Simulation summary

r2SCAN+rVV10 predicts that a surface O atom (bonded to Ir, and to Mo of the adsorbate; 0.8 Å above the adsorbate-free surface's top heavy atom) beside intact adsorbed MoF6 on Ir(111), with a quarter layer of O in fcc hollows (2×2) (coverage 0.98 per nm²) (remark: partly dissociated, with a bond stretched by over 18%; a bond of the surface opens) has an interatomic distance between bonded O and Ir atoms of 1.99 angstrom and a d(O–Mo_ads) of 1.77 angstrom. transition-state theory on optB88-vdW//r2SCAN+rVV10 predicts that the reaction Hf(MeCp)2Me(OMe) → C14H19HfO* + H* (by C-H scission; Hf(MeCp)2Me(OMe) = methoxo(methyl)bis(methylcyclopentadienyl)hafnium) at a full inhibitor layer of butanal (bound by butanal → C4H7O* + ½ H2; 4.0 per nm²), less one molecule per cell, on clean tungsten (110) surface (surface cell area 1.48 nm², p = 10 Pa) (remark: not checked against measurements; assumes that the H is carried off; with estimated vibrations) has a base-10 logarithm of the per-site net rate in s⁻¹ at 150 °C, assuming no competing reactions of -3.0, a base-10 logarithm of the per-site net rate in s⁻¹ at 250 °C, assuming no competing reactions of -3.1 and a base-10 logarithm of the per-site net rate in s⁻¹ at 350 °C, assuming no competing reactions of -3.3. rev-vdW-DF2 gives CCHCHCHCCC on Mo(110) a q_ads (Bader) of -2.67 e, a ΔWF on adsorption, 1.12 nm² per adsorbate of -0.32 eV and an ω_max of the adsorbate (harmonic) of 3051 cm-1. ωB97X-D3(BJ) predicts that the prereaction complex for the ligand exchange Al(CH3)2Cl(g) + BH3(g) → AlH(CH3)Cl(g) + BH2CH3(g) (total electron spin 0) has a distance between the B and C atoms that become bonded in the reaction of 3.67 angstrom and a B-C MBO (bond formed on reaction) of 0.00. DFT-r2SCAN gives an O atom (bonded to 2 In and 1 Ga; 3.90 Å from the defect) at interstitial H (charge -1; as a hydroxyl; nearest metals Zn at 2.3 Å, Zn at 2.4 Å, Zn at 2.5 Å, In at 2.5 Å and Zn at 2.7 Å) in In-Ga-Zn oxide (amorphous, 2:1:3 metal atomic ratio) (remark: not checked against measurements; a learned potential made the glass; it may ionize in a larger cell; metals trap two of the electrons, and in HSE06 such forms are almost never as stable as charge +1; includes a lasting rearrangement of the glass; without the cell's charged background, about 0.2 eV higher per unit of positive charge; with the core hole its sign may differ) a ΔE_B(O 1s, initial state) with respect to the pristine-film O average of -0.58 eV and an initial-state contribution to the O 1s binding energy shift, referenced to the same atom with no defect present of -0.17 eV. CCSD(T)//ωB97X-D3(BJ) predicts that the gas-phase ligand-exchange reaction RhCl(CO)2 + Si2H6 → RhH(CO)2 + SiH3SiH2Cl (remark: not checked against measurements; one step's saddle wasn't found in DFT; its basis overbinds saddles with such heavy atoms, so the barrier is probably too low) has an enthalpy of the singlet transition state for step 2 of 2 relative to the separated reactants at 298 K of -56.4 kJ mol⁻¹. DFT-PBEsol gives polar orthorhombic (Pca21) HfO2 ((101) film at +2% biaxial strain, uniform polarization reversal through the tetragonal structure) (remark: not checked against measurements) a switching barrier E_b of 60.5 meV per formula unit and a spontaneous polarization P_s (half the switched charge along c) of 49.2 μC/cm². r2SCAN+rVV10 predicts that polar orthorhombic (Pca21) Hf0.5Zr0.5O2 with La on 6.25% of the cation sites and Ta on 6.25% of the cation sites ((001)-oriented film at 0% biaxial strain, single Hf14Zr14La2Ta2O64 special quasirandom structure) has an average effective coordination number of La of 6.8, a mean La bond length of 2.372 angstrom, an average effective coordination number of Hf of 6.7, a mean Hf bond length of 2.134 angstrom, an average effective coordination number of Zr of 6.7 and a mean Zr bond length of 2.148 angstrom. ωB97M-V//ωB97X-D3(BJ) predicts that gaseous WHF3 (name: trifluorohydridotungsten) has a proportion of W 5d character in the vertically ionised molecular orbital of 80 %, a proportion of F 2p character in the vertically ionised molecular orbital of 17 % and a root-mean-square (RMS) radius of the orbital from which the electron is removed in vertical ionization of 1.3 angstrom. optB88-vdW//r2SCAN+rVV10 predicts that the reaction BuPO3H2 → O2P(OH)Bu* + H* (by O-H scission; BuPO3H2 = butylphosphonic acid) on amorphous MoO3 surface bearing 4.1 OH groups per square nanometer, a model of the native oxide on Mo metal (simulation cell cross-section 1.46 nm²) (remark: not checked against measurements; one patch of a glass that a learned potential made; the path is probably at a poor site) has a ΔE, separated reactants → adsorbed products of -1.52 eV. ωB97M-V//ωB97X-D3(BJ) predicts that the gas-phase ion-pair formation e⁻ + Ru(CO)3(NMe3) → Ru(CO)3⁻ + NMe3⁺ + e⁻ (remark: not checked against measurements) has a thermochemical reaction threshold ΔE(0 K) of 7.66 eV. HSE06 on r2SCAN geometries predicts that Li interstitial in a-LaAlO3 (E_F halfway between the valence and conduction band edges) (remark: not checked against measurements; a learned potential made the glass) has a charge state with the lowest formation energy of 1 e.